Calculated properties

* magnesium telluride in P63/mmc, pressurized to 6 GPa: LDA relative change in volume ΔV/V_0 -10.81 %
* Al2PSb in R-3m: PBEsol near-Fermi-level density of states (DOS, window half-width ≈ 0.2 eV) 0.372 states/eV per atom, Fermi velocity averaged over the Fermi surface 8.741 10⁵ m/s
* In5AlP6 in P3m1: GFN1-xTB (tight binding) elastic stiffness constant C44 20.75 GPa, Hill-averaged Poisson ratio 0.329, calculated Vickers hardness (empirical relation) 3.952 GPa, longitudinal acoustic velocity (polycrystalline average) 4.922 km/s, speed of sound (shear waves, polycrystal) 2.485 km/s, Debye temperature (elastic) 281.1 K
* InSnTe2 in P4/mmm: r2SCAN cell volume per atom 31.3 Å^3/atom